Computed values

According to HSE06, Ag2CdSnSe2Te2 in C2 has a calculated smallest direct gap of 0.688 eV and a hole mass (harmonic mean over directions) of 0.220 m_e.

In experiments on unstrained Ge2In2O7 (C2/m), the band gap is 4.43 eV. According to PBE0, pyrochlore Ge₂In₂O₇ ((111) biaxial strain, ε = -1.5%) has a calculated smallest direct gap of 4.043 eV.

According to HSE06, Na₂O₄SbTl in I-42m has a calculated smallest direct gap of 3.827 eV and a hole mass (harmonic mean over directions) of 1.403 m_e.

According to DSH, ordered ZnSe₀.₂₅Te₀.₅S₀.₂₅ in Cm (under uniaxial strain of +1.6% in the [001] direction, other dimensions fixed) has a calculated smallest direct gap of 2.050 eV.